Task: estimate the r²SCAN result for Rh2AuSi4 (rhodium gold silicide) in #166.
Answer: nearest neighbours (Rh–Si) 2.41 Å and nearest neighbours (Rh–Au) 2.67 Å